Computed values

Bi1 O6 Ru2 Sc1 (space group R3, #146), neutral vacant O site (3-fold site), 30-atom supercell, elemental reference states
functional: HSE06
remark: doubtful: it includes the strain energy of another functional's geometry
formation energy: 3.96 eV

La1 P2 Rh2 (space group P3221, #154), neutral H interstitial, 30-atom supercell, elemental reference states
functional: PBEsol
formation energy: 0.41 eV

C4 Hf3 Nb1 (space group Cmmm, #65), neutral vacant Hf site (site 1 of 2), 32-atom supercell, elemental reference states
functional: HSE06
remark: doubtful: it includes the strain energy of another functional's geometry
formation energy: 8.29 eV

Mg2 S4 Se1 Zn3 (space group Cm, #8), neutral vacant Zn site (next to 3 S and 1 Se), 30-atom supercell, elemental reference states
functional: HSE06
remark: doubtful: it includes the strain energy of another functional's geometry
formation energy: 5.03 eV

Ca2 Pt4 Sn1 Zn3 (space group P-4m2, #115), neutral vacant Ca site, 30-atom supercell, elemental reference states
functional: PET-MAD-S 1.6 (machine-learned potential)
formation energy: 3.78 eV

Se1 Te3 Zn4 (space group Pmm2, #25), neutral vacant Te site (site 1 of 2), 32-atom supercell, elemental reference states
functional: r2SCAN+D3(BJ)+SOC
remark: doubtful: it includes the strain energy of another functional's geometry
formation energy: 3.61 eV

MgPd2Cu (space group P4/mmm), neutral Pd vacancy, 32-atom cell, from the pure elements
functional: PBEsol
formation energy: 1.53 eV

Cu3 S4 Ti1 (space group I-42m, #121), neutral vacant S site, 32-atom supercell, elemental reference states
functional: PBEsol
formation energy: 1.93 eV